Formula  Symmetry  System  Theory  Length of lattice vector a [Å]  b-axis length [Å]  Lattice constant c [Å]  Theoretical density [g cm⁻³]  Mean NN distance [Å]  Shortest O nearest-neighbour distance [Å]
Pb₂ZrTiO₆  Pmm2  biaxially strained by -1% in the (001) plane  r2SCAN meta-GGA  3.991  7.899  4.378  7.813  2.034  1.760